| Formula | Space group | Method | Result |
|---|---|---|---|
| YGaAlN3 | Cm | LDA | average nearest-neighbor distance around Al (CN = 4) 1.886 Å |
| Al$_{2}$InGaTe$_{4}$ | I222 | PBEsol | average nearest-neighbor distance around Al (CN = 4) 3.004 Å |
| Al$_{5}$GaAs$_{4}$Sb$_{2}$ | Cm | r2SCAN | average nearest-neighbor distance around Al (CN = 4) 2.528 Å; average nearest-neighbor distance around Ga (CN = 4) 2.543 Å |
| Al$_{3}$InGa$_{2}$As$_{6}$ | P1 | r2SCAN | average nearest-neighbor distance around Al (CN = 4) 2.463 Å |
| In2AlP2As | Cm | PBE | average nearest-neighbor distance around Al (CN = 4) 2.454 Å |
| Li$_{3}$AlGa$_{2}$S$_{6}$ | C2 | PBE+D3(BJ) | average nearest-neighbor distance around Al (CN = 4) 2.308 Å; average nearest-neighbor distance around Ga (CN = 4) 2.350 Å |
| AlInPAs | I212121 | PBEsol | average nearest-neighbor distance around Al (CN = 4) 2.415 Å |
| LaLu5ScAlO12 | Cm | r2SCAN | average nearest-neighbor distance around Al (CN = 4) 1.792 Å; average nearest-neighbor distance around Sc (CN = 4) 1.969 Å |
| AlIn$_{3}$Se$_{4}$ | P1 | r2SCAN+D3(BJ) | average nearest-neighbor distance around Al (CN = 4) 2.513 Å |
| In$_{4}$AlGa$_{3}$P$_{4}$As$_{4}$ | P1 | PBEsol | average nearest-neighbor distance around Al (CN = 4) 2.431 Å |
| In$_{4}$AlGaP$_{2}$As$_{4}$ | P1 | PBEsol | average nearest-neighbor distance around Al (CN = 4) 2.444 Å |
| InAlS3 | Cc | r2SCAN | average nearest-neighbor distance around Al (CN = 4) 2.271 Å |
| AlIn$_{5}$P$_{3}$As$_{3}$ | Cm | PBE | average nearest-neighbor distance around Al (CN = 4) 2.446 Å; average nearest-neighbor distance around In (CN = 4) 2.621 Å |
| Al4PAs3 | Pm | PBEsol | average nearest-neighbor distance around Al (CN = 4) 2.435 Å |
| ScAl$_{2}$InO$_{6}$ | Cm | r2SCAN | average nearest-neighbor distance around Al (CN = 4) 1.864 Å; average nearest-neighbor distance around In (CN = 4) 2.115 Å |
| In$_{3}$Ga$_{3}$AlBN$_{8}$ | Cm | PBE | average nearest-neighbor distance around Al (CN = 4) 2.008 Å; average nearest-neighbor distance around B (CN = 4) 1.778 Å |